Simulation summary

β-Si3N4(10-10) surface with 4.5 NH2 and 4.5 NH groups per nm², surface Si atom (bonded to 3 N, and to O of the adsorbate; 1.7 Å below the adsorbate-free surface's top heavy atom) beside reacted O2 (split into O (on Si) and H2NO (with NH2 from the slab, with no bond to the surface)), coverage 0.76 × 10¹⁴ cm⁻² | HSE06 ΔSCF on r2SCAN+rVV10 geometries (remark: its lab check passed, but had no case like this; other products may be lower) | Si 2p3/2 BE (vs. E_vac of the adsorbate-free surface, one-point calibration to experiment): 105.26 eV | Si 2p3/2 binding energy shift relative to the substrate peak: -0.33 eV
2×1-reconstructed Si(100) slab with both atoms of every dimer singly F-terminated, Si atom (in SiH4, which has no bond to the surface; bonded to 4 H) of reacted Si2H6 (split into H4Si (with no bond to the surface) and FH2Si (with F from the slab, on Si)), coverage 0.85 × 10¹⁴ cm⁻² | r2SCAN ΔSCF on r2SCAN+rVV10 geometries (remark: its lab check passed, but had no case like this; other products may be lower) | Si 2p3/2 BE (vs. E_vac of the adsorbate-free surface, one-point calibration to experiment): 106.53 eV | Si 2p3/2 binding energy shift relative to the substrate peak: 0.98 eV | Si 2p3/2 XPS shift due to initial-state effects, measured from the substrate's own peak: -1.17 eV | final-state (screening) contribution to the Si 2p3/2 binding energy shift from the substrate line: 2.15 eV
bare Si0.5Ge0.5(100), with buckled dimers (p(2×2)), surface Si atom (bonded to 3 Si and Ge, and to Ru of the adsorbate; 1.7 Å below the adsorbate-free surface's top heavy atom) beside intact adsorbed Ru(EtCp)2, coverage 0.82 per nm² | PBEsol ΔSCF on r2SCAN+rVV10 geometries (remark: its lab check passed, but had no case like this; one random arrangement of the alloy; partly dissociated, with a bond stretched by over 18%) | Si 2p3/2 BE (vs. E_vac of the adsorbate-free surface, one-point calibration to experiment): 104.39 eV | Si 2p3/2 binding energy shift relative to the substrate peak: 0.10 eV
α-cristobalite SiO2(101) surface with 4.9 single silanol groups per nm², Si atom (in H5O3Si2; bonded to 3 H and Si) of the adsorbed product of the step O-SiH2(SiH3)* + O3 → O-SiH(SiH3)(OOOH)* (earlier: Si3H8 binds at O-H and loses SiH3 as SiH4), coverage 0.61 × 10¹⁴ cm⁻² | HSE06 ΔSCF on r2SCAN+rVV10 geometries (remark: its lab check passed, but had no case like this; the product may have lower forms) | Si 2p3/2 BE (vs. E_vac of the adsorbate-free surface, one-point calibration to experiment): 106.04 eV | Si 2p3/2 binding energy shift relative to the substrate peak: -2.65 eV